Simulation summary

According to r2SCAN, Nd2V2O4(SeO3)4·H2O (space group C2/c) has a number of electrons in occupied 5d states per Nd atom of 1.1, an occupied Nd 5d band centre relative to the VBM of -3.15 eV, a number of electrons in occupied 3d states per V atom of 2.9, an occupied V 3d band centre relative to the VBM of -3.34 eV, a number of electrons in occupied 1s states per H atom of 0.3 and an occupied H 1s band centre relative to the VBM of -6.89 eV.
According to r2SCAN, Hf3Mn (space group Immm) has a number of electrons in occupied 5d states per Hf atom of 3.1, a hafnium 5d band centre (filled states only, Fermi level at zero) of -1.86 eV, a number of electrons in occupied 3d states per Mn atom of 6.0 and a manganese 3d band centre (filled states only, Fermi level at zero) of -1.29 eV.
According to r2SCAN, Ba2Zn3Al (space group Fmmm) has a number of electrons in occupied 5p states per Ba atom of 6.0, a barium 5p band centre (filled states only, Fermi level at zero) of -13.90 eV, a number of electrons in occupied 3d states per Zn atom of 10, a zinc 3d band centre (filled states only, Fermi level at zero) of -7.32 eV, a number of electrons in occupied 3p states per Al atom of 3.5 and an aluminum 3p band centre (filled states only, Fermi level at zero) of -1.43 eV.
At the r2SCAN level, CaPd2Al (space group P63/mmc) shows a number of electrons in occupied 4d states per Pd atom of 9.5, a palladium 4d band centre (filled states only, Fermi level at zero) of -3.27 eV, a number of electrons in occupied 3p states per Al atom of 2.2 and an aluminum 3p band centre (filled states only, Fermi level at zero) of -3.00 eV.
At the r2SCAN level, Gd6RuSi2S14 (space group P3) shows a number of electrons in occupied 3p states per S atom of 4.6 and an occupied S 3p band centre relative to the VBM of -3.23 eV.
At the r²SCAN+rVV10 level, C16H12O2S2 (space group P21/c) shows a number of electrons in occupied 3p states per S atom of 3.8 and an occupied S 3p band centre relative to the VBM of -3.88 eV.
According to r2SCAN, Ti3Ni12Ga (space group P-6m2) has a number of electrons in occupied 3d states per Ti atom of 3.0, a titanium 3d band centre (filled states only, Fermi level at zero) of -2.58 eV, a number of electrons in occupied 3d states per Ni atom of 8.8, a nickel 3d band centre (filled states only, Fermi level at zero) of -1.98 eV, a number of electrons in occupied 4s states per Ga atom of 1.3 and a gallium 4s band centre (filled states only, Fermi level at zero) of -7.66 eV.
At the r2SCAN level, Ba4YBi3O12 (space group Im-3m) shows a number of electrons in occupied 6p states per Bi atom of 1.2, a bismuth 6p band centre (filled states only, Fermi level at zero) of -5.28 eV, a number of electrons in occupied 2p states per O atom of 5.1 and an oxygen 2p band centre (filled states only, Fermi level at zero) of -3.22 eV.
At the r2SCAN level, Mg2ScNb3N6 (space group C2/m) shows a number of electrons in occupied 3d states per Sc atom of 1.6, a scandium 3d band centre (filled states only, Fermi level at zero) of -4.09 eV, a number of electrons in occupied 4d states per Nb atom of 3.3, a niobium 4d band centre (filled states only, Fermi level at zero) of -4.29 eV, a number of electrons in occupied 2p states per N atom of 4.3 and a nitrogen 2p band centre (filled states only, Fermi level at zero) of -4.69 eV.
At the r²SCAN+rVV10 level, C13H16AgBrN2 (space group P-1) shows a number of electrons in occupied 1s states per H atom of 0.6, an occupied H 1s band centre relative to the VBM of -5.66 eV, a number of electrons in occupied 4p states per Br atom of 5.6 and an occupied Br 4p band centre relative to the VBM of -1.74 eV.
At the r²SCAN+U level, Mn2NbV3O12 (space group Pm) shows a number of electrons in occupied 2p states per O atom of 4.8 and an occupied O 2p band centre relative to the VBM of -3.89 eV.
At the r2SCAN level, Ni8Ge2Si (space group C2/m) shows a number of electrons in occupied 3p states per Si atom of 3.1 and a silicon 3p band centre (filled states only, Fermi level at zero) of -4.84 eV.
According to r2SCAN, Ba2ErCu3O7 (space group Pmmm) has a number of electrons in occupied 5p states per Ba atom of 5.9, a barium 5p band centre (filled states only, Fermi level at zero) of -10.91 eV, a number of electrons in occupied 5d states per Er atom of 1.2, an erbium 5d band centre (filled states only, Fermi level at zero) of -3.80 eV, a number of electrons in occupied 3d states per Cu atom of 9.2 and a copper 3d band centre (filled states only, Fermi level at zero) of -2.82 eV.
According to r2SCAN, URuB4 (space group Cmmm) has a number of electrons in occupied 6d states per U atom of 2.6, a uranium 6d band centre (filled states only, Fermi level at zero) of -4.65 eV, a number of electrons in occupied 5f states per U atom of 2.8, a uranium 5f band centre (filled states only, Fermi level at zero) of -1.05 eV, a number of electrons in occupied 4d states per Ru atom of 6.9 and a ruthenium 4d band centre (filled states only, Fermi level at zero) of -3.54 eV.
At the r²SCAN+rVV10 level, C12H16NiS8 (space group P1) shows a number of electrons in occupied 3d states per Ni atom of 8.7, an occupied Ni 3d band centre relative to the VBM of -2.25 eV, a number of electrons in occupied 2p states per C atom of 3.2, a number of electrons in occupied 1s states per H atom of 0.6, an occupied H 1s band centre relative to the VBM of -5.91 eV and a number of electrons in occupied 3p states per S atom of 4.1.
At the r²SCAN+rVV10 level, KEuPS4 (space group Pnma) shows a number of electrons in occupied 3p states per K atom of 6.0, an occupied K 3p band centre relative to the VBM of -15.45 eV, a number of electrons in occupied 5d states per Eu atom of 1.3, a number of electrons in occupied 4f states per Eu atom of 6.9, an occupied Eu 4f band centre relative to the VBM of -0.11 eV and a number of electrons in occupied 3p states per P atom of 2.8.